First-principles data

[SevenNet-l3i5 (machine-learned potential)] orthorhombic MgSc₃Au₂ (Pmc2₁), substitutional Sn impurity at the Mg site (Sn_Mg), 1 in 4: substitution energy = -0.46 eV
[r2SCAN meta-GGA] monoclinic BaSr₃Zr₄O₁₂ (Pm), substitutional Sn impurity at the Zr site (Sn_Zr) (site 1 of 2), 1 in 8: substitution energy = 5.44 eV
[HSE06 hybrid DFT] orthorhombic La₂Zn₃Ge (Pmm2), substitutional Cd impurity at the Zn site (Cd_Zn) (next to 2 Ge and 1 Zn), 1 in 12: substitution energy = 0.31 eV
[HSE06 hybrid DFT] monoclinic TiBi₄ (C2/c), substitutional Hf impurity at the Ti site (Hf_Ti), 1 in 6: substitution energy = 0.16 eV
[r2SCAN meta-GGA] tetragonal Mg₄Sc₃Ag (P4/mmm), substitutional Cd impurity at the Sc site (Cd_Sc) (14-fold site), 1 in 12: substitution energy = -0.12 eV
[r2SCAN meta-GGA] trigonal Pb₃Hf₂SnO₉ (P3m1), substitutional Au impurity at the Pb site (Au_Pb) (site 3 of 3), 1 in 9: substitution energy = 4.46 eV
[r2SCAN+SOC] Au5Cu3Sn8 (P3m1), Pb substituting for Sn (site 6 of 8), 1 in 24 (remark: doubtful: it includes the strain energy of another functional's geometry): substitution energy = 0.27 eV
[r2SCAN meta-GGA] chalcopyrite AgInS₂, substitutional Rh impurity at the In site (Rh_In), 1 in 8: substitution energy = 2.65 eV
[PET-OMat-S (machine-learned potential)] hexagonal TaN (P6̄2m), substitutional Bi impurity at the Ta site (Bi_Ta) (6-fold site), 1 in 18: substitution energy = 7.06 eV
[r2SCAN+rVV10+SOC] SiSe2 (P21/c), Be substituting for Si (site 2 of 2), 1 in 8: substitution energy = 1.04 eV
[BEEF-vdW] Ra2CuPoO6 (Fm-3m), Br substituting for Po, 1 in 4 (remark: doubtful: it includes the strain energy of another functional's geometry): substitution energy = 4.22 eV
[DFT-LDA] tetragonal GeS₂ (P4₂/nmc), substitutional Te impurity at the S site (Te_S), 1 in 16: substitution energy = 1.08 eV
[r2SCAN meta-GGA] trigonal Nb₂C (P3̄m1), substitutional Cd impurity at the Nb site (Cd_Nb), 1 in 18: substitution energy = 2.84 eV
[r2SCAN+SOC] tetragonal MoNi₂Si₂ (P4/mbm), substitutional Zn impurity at the Si site (Zn_Si), 1 in 12 (remark: doubtful: it includes the strain energy of another functional's geometry): substitution energy = 0.98 eV
[DFT (PBEsol)] tetragonal CaPdAuAg (I4̄m2), substitutional Cd impurity at the Au site (Cd_Au), 1 in 8: substitution energy = 0.44 eV
[r2SCAN meta-GGA] beta-PbO₂, substitutional Mg impurity at the Pb site (Mg_Pb), 1 in 8: substitution energy = -0.03 eV
[HSE06 hybrid DFT] trigonal GaAl₅N₃P₃ (P3m1), substitutional Te impurity at the P site (Te_P) (next to 4 Al), 1 in 12 (remark: doubtful): substitution energy = 2.13 eV
[DFT (PBEsol)] tetragonal Ir₃Ga₂Al (P4/mmm), substitutional In impurity at the Ga site (In_Ga), 1 in 8: substitution energy = 1.10 eV
[r2SCAN meta-GGA] orthorhombic Ca₂Cu₄AlGe₃ (C222), substitutional Ag impurity at the Cu site (Ag_Cu) (site 3 of 3), 1 in 12: substitution energy = 0.42 eV
[rev-vdW-DF2] tetragonal Sr₂SnO₄ (P4₂/ncm), substitutional Se impurity at the O site (Se_O) (site 1 of 3), 1 in 16 (remark: doubtful: it includes the strain energy of another functional's geometry): substitution energy = 5.06 eV
[PET-OMat-S (machine-learned potential)] tetragonal SnS₂ (I4̄2d), substitutional Sb impurity at the Sn site (Sb_Sn), 1 in 10: substitution energy = 1.33 eV
[r2SCAN meta-GGA] trigonal MgScPt (P31m), substitutional Au impurity at the Pt site (Au_Pt) (next to 6 Mg and 3 Sc), 1 in 18: substitution energy = 1.01 eV
[PET-MAD-S 1.6 (machine-learned potential)] infinite-layer CaCuO₂, substitutional Ga impurity at the Cu site (Ga_Cu), 1 in 8: substitution energy = -1.46 eV
[DFT-LDA] orthorhombic Y₆PdCu₅ (Cmmm), substitutional Pt impurity at the Cu site (Pt_Cu) (site 2 of 3), 1 in 15 (remark: doubtful: it includes the strain energy of another functional's geometry): substitution energy = -2.15 eV